Simulation summary

[DFT-HSE06] O_i point defect near the interface of a-Al2O3 on a-SiO2, 0.7 Å into the amorphous SiO2 from interface 2, bonded to 1 Al + 1 Si at charge +1, bonded to 1 Al + 1 Si at charge -2 (remark: one site in one model; the defect moves or rebonds away from this site; this method missed its lab check): Fermi contact coupling of 17O at the atom carrying the most spin, charge state +1 = -47.7 MHz
[DFT-HSE06] Hf_Si defect near the orthorhombic Hf0.5Zr0.5O2(100)/amorphous SiO2 interface, 1.0 Å into the amorphous SiO2 from interface 2, at a site bonded to 5 O (remark: one site in one model; this method missed its lab check): Fermi contact coupling of 17O at the atom carrying the most spin, charge state +1 = -43.8 MHz